First-principles data

manganese monosulfide (MnS) (#36) | HSE06 | theoretical bandgap energy 3.53 eV
ZrV5W2 (#139) | HISS | theoretical bandgap energy 0.00 eV